First-principles data

Calculations on magnesium indium oxide (Mg2InO4) (space group Fd-3m) with r2SCAN yield an E_form of -2.13 eV/atom.